Task: estimate the HSE12 result for Cu3In intermetallic in I4/mmm.
Answer: density of states within about 0.2 eV of the Fermi energy 0.212 states/eV per atom and ⟨v_F⟩ 15.97 10⁵ m/s

Task: estimate the r2SCAN result for V2ZnN in P63/mmc (on the lattice of Ti2ZnN).
Answer: average nearest-neighbor distance 2.235 Å and ⟨d_NN⟩ (V site, 3-fold coordination) 2.022 Å

Task: estimate the r2SCAN result for ZrTi3Cu4 intermetallic in P4mm (fixed ZrTi3Au4 cell) (remark: doubtful).
Answer: EPC constant λ 0.406

Task: estimate the PET-OMat-S (machine-learned potential) result for ScTiMn4 intermetallic in F-43m ((111) biaxial strain, ε = -2%) (remark: without LO-TO splitting).
Answer: highest-frequency Γ mode without LO–TO splitting 361 cm^-1